DFT results

Q: What does DD-r2SCANH with spin-orbit coupling give for Na3CuC4 [I-4m2]?
A: The excess of the least direct gap over the band gap by DD-r2SCANH is 0.12 eV.